Simulation summary

crystal	system	functional	remark	result
HfO<sub>2</sub> in the tetragonal P42/nmc phase with 6.25% tin substitution on the cation sublattice	clamped to the polar phase's (111) plane at +2% biaxial strain, in its own lowest orientation, one quasi-random Hf30Sn2O64 cell	r²SCAN+rVV10	the tetragonal cell is distorted, and is tetragonal only on average	effective coordination of Sn atoms 5.8; mean bond length of tin atoms 2.057 Å; effective coordination of Hf atoms 6.4; mean bond length of hafnium atoms 2.125 Å; effective coordination of O atoms 3.2; mean bond length of oxygen atoms 2.123 Å
perovskite-structured BaSnO<sub>3</sub>	(110) film at -2% biaxial strain, space group Cmmm	r²SCAN+rVV10	not checked against measurements; functionals give different space groups	Sn-site ECoN 6; max. Sn displacement from ideal site 0.00 Å; max. O displacement from ideal site 0.00 Å
anatase TiO2 with 1 Sn for Ti in 8 formula units	(001) film at 0% biaxial strain, space group P-42m	r²SCAN+rVV10	not checked against measurements	Sn-site ECoN 6; max. Sn displacement from ideal site 0.00 Å; max. O displacement from ideal site 0.10 Å
monoclinic (P21/c) ZrO2 with Sn on 12.5% of the cation sites	stress-free, one quasi-random Zr28Sn4O64 cell	r²SCAN+rVV10	-	effective coordination of Sn atoms 6.5; mean bond length of tin atoms 2.114 Å; effective coordination of Zr atoms 6.7; mean bond length of zirconium atoms 2.140 Å; effective coordination of O atoms 3.4; mean bond length of oxygen atoms 2.139 Å
Sn-doped m-ZrO<sub>2</sub> (P21/c), 18.8 cat% Sn	stress-free, one quasi-random Zr26Sn6O64 cell	r²SCAN+rVV10	-	effective coordination of Sn atoms 6.0; mean bond length of tin atoms 2.087 Å; effective coordination of Zr atoms 6.5; mean bond length of zirconium atoms 2.135 Å; effective coordination of O atoms 3.3; mean bond length of oxygen atoms 2.129 Å
Pca2₁ ZrO<sub>2</sub> with 6.25% Sn on the cation sites	stress-free, one quasi-random Zr30Sn2O64 cell	r²SCAN+rVV10	-	effective coordination of Sn atoms 6.4; mean bond length of tin atoms 2.114 Å; effective coordination of Zr atoms 6.7; mean bond length of zirconium atoms 2.146 Å; effective coordination of O atoms 3.4; mean bond length of oxygen atoms 2.143 Å
TiO<sub>2</sub> (rutile phase, 8-f.u. supercell, 2 Ti replaced with Sn)	one quasi-random cell, stress-free, space group P1	r²SCAN+rVV10	not checked against measurements	Sn-site ECoN 6; max. Sn displacement from ideal site 0.02 Å; max. O displacement from ideal site 0.11 Å
TiO<sub>2</sub> (rutile phase, 8-f.u. supercell, 4 Ti replaced with Sn)	one quasi-random cell, stress-free, space group Cm	r²SCAN+rVV10	not checked against measurements	Sn-site ECoN 6; max. Sn displacement from ideal site 0.04 Å; max. O displacement from ideal site 0.10 Å
TiO<sub>2</sub> (rutile phase, 8-f.u. supercell, 1 Ti replaced with Sn)	(101) film clamped to the lattice of MoO2, space group P1	r²SCAN+rVV10	not checked against measurements; for one orientation of the dopants	Sn-site ECoN 6; max. Sn displacement from ideal site 0.01 Å; max. O displacement from ideal site 0.11 Å
Sn-doped t-ZrO<sub>2</sub> (P42/nmc) with 6.25% cation substitution and 1.56% of O sites vacant, the vacancies left uncompensated	stress-free, one quasi-random Zr30Sn2O63 cell	r²SCAN+rVV10	-	effective coordination of Sn atoms 4.9; mean bond length of tin atoms 2.118 Å; effective coordination of Zr atoms 6.5; mean bond length of zirconium atoms 2.147 Å; effective coordination of O atoms 3.2; mean bond length of oxygen atoms 2.145 Å
Sn-doped m-HfO<sub>2</sub> (P21/c), 12.5 cat% Sn	stress-free, one quasi-random Hf28Sn4O64 cell	r²SCAN+rVV10	-	effective coordination of Sn atoms 6.5; mean bond length of tin atoms 2.112 Å; effective coordination of Hf atoms 6.7; mean bond length of hafnium atoms 2.125 Å; effective coordination of O atoms 3.4; mean bond length of oxygen atoms 2.125 Å
tetragonal (P42/nmc) HfO2 with Sn on 25% of the cation sites	stress-free, one quasi-random Hf24Sn8O64 cell	r²SCAN+rVV10	the tetragonal cell is distorted, and is tetragonal only on average	effective coordination of Sn atoms 5.7; mean bond length of tin atoms 2.061 Å; effective coordination of Hf atoms 6.2; mean bond length of hafnium atoms 2.119 Å; effective coordination of O atoms 3.0; mean bond length of oxygen atoms 2.104 Å